r²SCAN+rVV10 run on ZrO2(-111) (monoclinic, clean surface), O atom (bonded to Mo, and to Zr of the surface) of intact adsorbed MoO2Cl2, coverage 0.75 per nm² (remark: at best metastable, as a reacted form is lower) finished: d_O-Mo = 1.77 Å, d(O–Zr_surf) = 2.15 Å, height z (z = 0 at the top heavy atom of the adsorbate-free surface) = 0.7 Å
ωB97M-V//r²SCAN+rVV10 run on atomic O adsorbed on GaN(0001), with OH on three in four of the top Ga atoms and H2O on the rest, coverage 0.95 per nm² (remark: not checked against measurements; the slab has an unscreened polarization field; the surface is metastable, as it has a lower form; a bond of the surface opens) finished: E_slab+ads − E_slab − E_ads,free = -1.83 eV, energy of adsorption from half an isolated O2 molecule = 0.84 eV
r²SCAN molecular dynamics run on C(0001) (graphite), one impact of a neutral 5 eV Ar atom, incident at 60° from the normal, on a line that passes 1.80 Å from C at the top and 0.95 Å from C at the top, slab at 0 K (remark: not checked against measurements; one trajectory, not a mean) finished: number of slab bonds that remain broken = 0.00
B3LYP-D4/C-PCM with no outer waters run on water-solvated [WOF3(H2O)2] complex, distorted octahedral, doublet finished: shortest bonded W–F distance = 1.937 Å, W–F bond length (max) = 1.953 Å, W–O_oxo distance = 1.706 Å, shortest W–Ow bond distance = 2.134 Å, longest W–O(H2O) bond = 2.335 Å
r²SCAN+rVV10 + spin-orbit coupling run on Sb_S defect in a free-standing 2H-WS2 monolayer (remark: such values missed their lab check) finished: trap level Et − Ev (0/+1) = -0.31 eV, trap depth Ec − Et (0/+1) = 2.02 eV, ε(+1/0) vs. vacuum = -6.03 eV, trap level Et − Ev (−1/0) = 0.58 eV, trap depth Ec − Et (−1/0) = 1.13 eV, ε(0/-1) vs. vacuum = -5.14 eV
RPBE on rescaled PBEsol geometries run on rhodium metal (Fm-3m), O adatom on the (111) surface, unreconstructed, with the B step (close-packed, with a triangular microfacet), on the vicinal (332) surface with terraces 12.3 Å wide, one O per 8.0 Å of step, with O at the step, bonded to 2 Rh of the step's edge (remark: not checked against measurements) finished: energy relative to the most stable terrace site = -0.24 eV
r²SCAN+rVV10 run on wz-CoO(0001) with 5.7 bridging OH nm⁻², as a model of the native oxide on cobalt, reaction O-H* + HfCl4 → O-HfCl3* + HCl at a full inhibitor layer of acetic acid (bound by AcOH + OH* → C2H3O2* + H2O; 5.7 per nm²), less one molecule per cell,, 1.40 nm² cell (remark: not checked against measurements) finished: reaction energy from the separated reactants to the separated products = -0.58 eV
r²SCAN+rVV10 run on Si2Cl6 on an unpassivated Si(100) wafer surface, p(2×2) with buckled dimers, coverage 0.85 per nm², intact (remark: this method missed its lab check; at best metastable, as a reacted form is lower in r2SCAN+rVV10) finished: E_slab+ads − E_slab − E_ads,free = -1.14 eV
HSE06 hybrid DFT run on wurtzite AlN with 16.7% Mg and 16.7% Sn on the cation sublattice, stress-free, one quasi-random Al32Mg8Sn8N48 cell (remark: the same calculation in r2SCAN+rVV10 missed its lab check) finished: piezoelectric coupling coefficient kt^2 = 7.8 %
PBEsol + Landauer transport run on fcc Ir(111) / D022 Al3Nb(112) junction, listed from the bottom up, matched at 13:3 surface cells, strained by up to 2.2%, each crystal's close-packed rows turned from the last one's by 21° (remark: the same calculation in r2SCAN missed its lab check on sharp joins of pure metals; an idealized interface; sensitive to the cell, as the crystal has few channels) finished: area-normalized resistance = 7.81 fΩ m², mean probability of electron backscattering into the lower Ir for incidence from that side = 96.0 %, mean electron reflection probability for incidence from the upper Al3Nb = 25.0 %, ballistic Landauer conductance per unit area = 0.07744 ×10¹⁵ S/m²
HSE06-D3(BJ)//r²SCAN+rVV10 run on OH-terminated α-cristobalite SiO2(101), 4.9 single SiOH/nm², reaction O-H* + Hf(MeCp)2Me(OMe) → O-Hf(MeCp)Me(OMe)* + MeCpH (first ligand exchange), 1.63 nm² cell (remark: not checked against measurements) finished: ΔE_ads before reaction (negative if bound) = -1.28 eV, reaction energy from separated reactants to separated products = -0.74 eV, energy change from the separated reactants to the separated products, at the energetically preferred site found = -1.05 eV, reaction energy ΔE, separated reactants → adsorbed products (before desorption) = -0.88 eV, product desorption energy = 0.14 eV
r²SCAN+rVV10 run on HCl on the TiN(111) surface passivated by 1 ML of oxygen in the next nitrogen lattice sites, a third of it O-H groups and the rest bare O, coverage 1.08 per nm², intact (remark: an idealized termination) finished: total Bader charge summed over the adsorbate atoms, net of nuclear charge = -0.07 e, Δφ upon adsorption = 0.98 eV
ωB97M-V/SMD//B3LYP-D4 run on H3PO4-facilitated water attack on cluster-modeled SiCN (Si(NH2)3-N(CH3)SiH3) with Si-N bond rupture in an aqueous medium, 3 further explicit waters, etchant at 1 mol/L, associative path (remark: this method missed its lab check) finished: electronic energy of the seventh transition state relative to the separated reactants (H transfer) = -129.1 kJ/mol, electronic energy of the seventh intermediate relative to the separated reactants (adduct) = -142.1 kJ/mol, electronic energy of the eighth transition state relative to the separated reactants (H transfer) = -117.6 kJ/mol, electronic energy of the eighth intermediate relative to the separated reactants (adduct) = -130.4 kJ/mol, electronic energy of the post-reaction complex with respect to the separated reactants = -173.4 kJ mol⁻¹
PBE0-D3(BJ)//ωB97X-D3(BJ) run on polar dissociation of an isolated OsOF molecule to OsF⁺ and O⁻ by electron impact (remark: not checked against measurements) finished: 0 K thermochemical limit for the reaction = 13.29 eV
r2SCAN meta-GGA run on zinc-blende aluminum arsenide, Mo at the Al position (Mo_Al), charge +1, 2 unpaired electrons finished: isotropic on-site force constant of Mo = 14.3 eV/Å²
RPBE//rev-vdW-DF2 run on decomposition of the OH adsorbate to H and O adatoms on mixed Al/Co-terminated CoAl(110) finished: transition-state energy relative to the adsorbed reactant = 0.81 eV